- SiO2 [C2/c], Nb substituting for Si (site 1 of 2), 1 in 18: PBEsol substitutional energy 2.81 eV
- Ca₂Pd₄SnGe₃ [C222], Ga_{Ge} (4-fold site), sublattice concentration 1/9: optB86b-vdW (remark: doubtful: it includes the strain energy of another functional's geometry) substitutional energy -0.27 eV
- BaInGa₂Ge [C2]: PBEsol (remark: without LO-TO splitting) highest optical phonon frequency at Γ 208 cm⁻¹
- Cd4AsSe2I [I-4]: PET-OMat-S (machine-learned potential) heat of formation -0.48 eV atom⁻¹
- CrRh₅ [P6̄2m], (101̄0) face, thickness t = 16.0 Å: r2SCAN+rVV10 density of states within about 0.2 eV of the Fermi energy 1.315 states/eV per atom
- Hf₃TiPd₂ [P4mm], neutral V_{Pd} (13-fold site), 24-atom supercell, elemental reference states: SOGGA (remark: doubtful: it includes the strain energy of another functional's geometry) formation enthalpy 2.80 eV
- ZrVS₄ [Pc]: PBEsol net spin moment 0.17 μB per atom
- TiMnO₄ [P2/c]: r2SCAN+rVV10 (remark: not the ground state) hole effective mass (harmonic mean over directions) 2.041 m₀, largest atomic spin magnetic moment 2.591 μB
- tetragonal strontium molybdate(VI), Ag_{Mo}, sublattice concentration 1/4: HSE12 (remark: doubtful) theoretical widest band gap in the vicinity of the Fermi level 2.109 eV
- HfWO₄ [I4₁md]: r2SCAN theoretical band gap 0.00 eV
- SrCu₇O₁₂ [Im3̄], F_{O}, sublattice concentration 1/24: HSE06 (remark: doubtful: the cells may differ in a second way, such as a distortion that only some of them made, so their differences needn't come from the stated change) substitutional energy -3.41 eV
- Cd5HgS3Te3 [Cm]: r2SCAN unit-cell parameter a 16.31 Å, lattice parameter b 4.417 Å, c lattice constant 10.44 Å, theoretical density 5.696 g/cc, average nearest-neighbour interatomic distance 2.629 Å, conventional-cell β 105.7 °
- rock-salt tantalum(IV) carbide, Al_{Ta}, 12.5% Al doping: LDA density of states within about 0.4 eV of the Fermi energy 0.296 states/eV per atom
- ScMnFeCoC [Pmmm]: vdW-DF density of states within about 0.4 eV of the Fermi energy 0.881 states/eV per atom, spin polarization near the Fermi level -35.50 %, largest atomic spin magnetic moment 1.595 μB
- brownmillerite-type C2A, Be_{Al} (4-fold site), sublattice concentration 1/8: LDA (remark: doubtful: it includes the strain energy of another functional's geometry) substitutional energy 3.34 eV
- IrSF [P3m1], sheet, 4 layers: HSE06+D3(BJ) theoretical band gap 0.53 eV
- Sr₂Au₄AgZn₃ [C222], Co_{Zn} (5-fold site), sublattice concentration 1/9: r2SCAN+rVV10 (remark: doubtful: it includes the strain energy of another functional's geometry) substitutional energy 1.35 eV
- Ta₄Cr₃C₇ [R3], Hf_{Ta} (site 1 of 2), sublattice concentration 1/8: r2SCAN unit-cell parameter a 8.208 Å, c lattice constant 7.583 Å, mean distance between the dopant and its 6 nearest neighbours 2.239 Å, per-atom volume change ΔV/V_0 0.903 %
- rock-salt ScSe [Fm-3m], Te substituting for Se, 1 in 16: HSE06 density of states within about 0.4 eV of the Fermi energy 0.512 states/eV per atom
- wurtzite cadmium(II) telluride, Ge_{Te}, sublattice concentration 1/18: SevenNet-0 (machine-learned potential) substitutional energy 1.88 eV
- MoIr₅ [C2/m], (010) face, thickness t = 5.8 Å: PBEsol work function 5.20 eV
- V₈Co [I4/mmm], (110) face, thickness t = 12.3 Å: HSE06 work function 5.03 eV
- Ti₇Cr₆ [R3̄m]: HSE06 density of states within about 0.4 eV of the Fermi energy 0.891 states/eV per atom
- La₅Ni₅Cu₂ [C2/m], Sr_{La} (11-fold site), sublattice concentration 1/15: r2SCAN unit-cell parameter a 14.44 Å, lattice parameter b 3.904 Å, c lattice constant 11.28 Å, mean distance between the dopant and its 11 nearest neighbours 3.154 Å, per-atom volume change ΔV/V_0 0.340 %